DFT results

When the (001) surface of Ta2VC3 (space group Immm) (4.6 Å film) is calculated with DFT-PBE, the work function Φ is 4.14 eV. When P substituting for Se in a sheet of NbSSe (25% P) is calculated with SCAN (remark: doubtful), the work function Φ is 6.19 eV. We ran DFT (LDA) on the (110) surface of VMn (space group Pm-3m) (6.0 Å film) (remark: doubtful) and found that its work function Φ is 5.08 eV. We ran DFT-PBEsol on the (101) surface of TaP4 (space group P4/mmm) (10.8 Å film) and found that its work function Φ is 4.74 eV. When a (010) slab of titanium tantalum silicide TiTaSi₂ (space group No. 187) (7.3 Å film) is calculated with DFT-r2SCAN, the work function Φ is 3.49 eV. We ran DFT-r2SCAN on the (100) surface of MgZnO2 (space group Cmmm) (11.6 Å film) and found that its work function Φ is 6.04 eV. When a tetragonal chromium monoboride(110) slab (space group No. 141) (5.1 Å film) is calculated with r2SCAN+rVV10 (remark: doubtful), the work function Φ is 5.10 eV. Measurements on CrB (Cmcm) find a work function of 3.03 eV (298 K). When the (110) surface of InSn (space group P4/mmm) (7.0 Å film) is calculated with DFT-PBE, the work function Φ is 3.98 eV. We ran r2SCAN+rVV10 on a (001) slab of AuSb₂ (gold diantimonide) (space group No. 205) (6.7 Å film) and found that its work function Φ is 4.69 eV. When a (11-20) slab of zirconium niobium nitride ZrNbN₂ (space group No. 187) (9.2 Å film) is calculated with DFT-PBE, the work function Φ is 3.79 eV. We ran DFT-r2SCAN on the (100) surface of D022-TiGa3 (space group I4/mmm) (7.5 Å film) and found that its work function Φ is 4.48 eV. We ran DFT-r2SCAN on a neutral Te_{Bi} center in a sheet of BiSbTe₃ (20-atom cell) (remark: doubtful) and found that its work function Φ is 4.87 eV.